HSE06 (partly with r2SCAN force constants) + T-matrix and Boltzmann transport predicts that Mgᵢ in 3C-SiC (charge +2, no free-carrier scattering, 1e20 defects/cm³) (remark: the same calculation in r2SCAN missed its lab check on dopants that give free carriers; the defect's scattering is probably a little low) has a defect contribution to the mean phonon scattering rate at 2 THz of 0.14 ns⁻¹, a defect contribution to the mean phonon scattering rate at 3 THz of 0.84 ns⁻¹, a defect contribution to the mean phonon scattering rate at 4 THz of 3.2 ns⁻¹, a defect contribution to the mean phonon scattering rate at 6 THz of 24 ns⁻¹, a defect contribution to the mean phonon scattering rate at 8 THz of 120 ns⁻¹ and a defect contribution to the mean phonon scattering rate at 12 THz of 220 ns⁻¹. HSE06 (partly with r2SCAN force constants) + T-matrix and Boltzmann transport gives Clᵢ in cubic diamond (C) (charge -1, no free-carrier scattering, 1e20 defects/cm³) (remark: the same calculation in r2SCAN missed its lab check on dopants that give free carriers; from a small supercell, whose images affect the defect strongly) a defect contribution to the mean phonon scattering rate at 4 THz of 0.62 ns⁻¹, a defect contribution to the mean phonon scattering rate at 6 THz of 6.2 ns⁻¹, a defect contribution to the mean phonon scattering rate at 8 THz of 200 ns⁻¹, a defect contribution to the mean phonon scattering rate at 12 THz of 130 ns⁻¹, a defect contribution to the mean phonon scattering rate at 16 THz of 160 ns⁻¹ and a defect contribution to the mean phonon scattering rate at 24 THz of 130 ns⁻¹.